Task: estimate the r2SCAN + Kubo-Greenwood on PBEsol geometries result for a random distribution of Ti on the W sublattice of W (space group Im-3m) (N_defects/N_sites = 12.0/100, static ions, directional average) (remark: the extrapolation to zero broadening is over 20% unsure; spin-orbit coupling, which is left out, would probably raise it).
Answer: residual resistivity ρ0 14.3 micro-ohm cm and concentration-normalised residual resistivity of the defects 1.2 μΩ cm per % of sites

Task: estimate the optB88-vdW//rev-vdW-DF2 result for *Al(CH3CH(CH2)CH3)3Cl + *RuCl3 → *Al(CH3CH(CH2)CH3)2Cl + *Ru(CH3CH(CH2)CH3)Cl3 over RuAl(110) (Al/Ru-terminated) (remark: the same calculation in rev-vdW-DF2 missed its lab check).
Answer: barrier height from the separately adsorbed reactants 0.55 eV

Q: What does transition-state theory with Eckart tunneling on CCSD(T)//ωB97X-D3(BJ) give for the bimolecular gas-phase insertion step SiHCl + SiH2I2 → SiH2ISiHClI (remark: the same calculation in ωB97M-V missed its lab check on rates; overstated, as the saddle lies below the reactants; may be far slower at low pressure; its basis overbinds saddles with such heavy atoms, so the barrier is probably too low)?
A: The log10 of the bimolecular rate constant in cm³/(molecule·s) at 100 °C (high-pressure limit) is -13.6, the log10 of the bimolecular rate constant in cm³/(molecule·s) at 200 °C (high-pressure limit) is -13.8, the log10 of the bimolecular rate constant in cm³/(molecule·s) at 300 °C (high-pressure limit) is -13.9 and the log10 of the bimolecular rate constant in cm³/(molecule·s) at 400 °C (high-pressure limit) is -13.9.

Q: What does DFT-PBEsol give for In on Si's site near Si on Co's site in CoSi2 (space group Fm-3m) (remark: not checked against measurements)?
A: The formation energy relative to that of In on Co's site is -0.32 eV.

Q: What does DFT-HSE06 give for a Si atom (bonded to 4 O at 1.60 to 1.75 Å; 2.7 Å from the defect's centre; 2.7 Å into the amorphous SiO2 from the interface) at an O vacancy (charge +2; 4.3 Å into the amorphous SiO2 from the interface) in a stack of (1-100) GaN capped with SiO2 (remark: one small model of the interface)?
A: The IAO atomic charge of silicon in the electronic ground state is 1.83 e.

Q: What does rev-vdW-DF2 give for ML MoS2 atop polar ML CuGaP2Se6 ((2×2)/(1×1) supercell, lattice mismatch taken up by the polar layer, its dipole and Cu side facing MoS2) (remark: not checked against measurements; sensitive to the choice of valence shells)?
A: The interlayer BE is 19.23 meV/Å² and the interlayer distance between facing atomic planes is 3.290 Å.

Q: What does PBE0-D3(BJ)//ωB97X-D3(BJ) give for the reaction of Sn(CH3)3I with HI to form Sn(CH3)2I2 and CH4 in the gas phase?
A: The ΔrH(298 K) is -132.7 kJ/mol.

Q: What does r2SCAN on HSE06 geometries give for the Li-Fe pair (Li_Ga–Fe_Ga) in monoclinic Ga2O3 (charge 0, spin 5/2, on the Ga site with 4 O at a mean 1.84 Å and the Ga site with 6 O at a mean 2.00 Å, about C1 symmetry, nucleus: O with 1 Fe at 1.73 Å, 1 Ga at 1.87 Å and 1 Li at 1.96 Å, 1.73 Å from the atom with the most spin) (remark: in a test radical the isotropic part was over 25% off the all-electron value)?
A: The ¹⁷O Fermi contact term is -7.63 MHz and the ¹⁷O anisotropic hfi parameter (A∥ − a)/2 is 5.79 MHz.